Calculated properties

Q: What does r2SCAN give for the Σ27 (552)[1-10] symmetric tilt grain boundary in bcc Mo (remark: this method missed its lab check)?
A: The γGB is 2.22 J/m^2 and the excess volume per area, ΔV/A is 0.26 Å.

Q: What does r2SCAN give for the Σ25 (430)[001] symmetric tilt grain boundary in fcc Cu (remark: this method missed its lab check)?
A: The γGB is 0.701 J/m^2 and the excess volume per area, ΔV/A is 0.18 Å.

Q: What does PBEsol give for the Σ25 (534)[11-2] symmetric tilt grain boundary in fcc Ir (remark: the same calculation in r2SCAN missed its lab check)?
A: The γGB is 1.715 J/m^2.

Q: What does PBEsol give for the Σ25(710)[001] symmetric tilt GB in fcc Rh (remark: the same calculation in r2SCAN missed its lab check)?
A: The γGB is 1.689 J/m^2.